Computed values

β′-CdAg, fixed MgAg cell by LAK -> calculated band gap 0.00 eV [lab value: unstrained CdAg (Pm-3m): band gap = 0 eV (metallic, no gap)]